Compound	Space group	Case	Functional	Vacuum work function [eV]
Hf2W2N5(010) surface	C2/m	slab thickness = 4.3 Å	GGA-PBEsol	2.98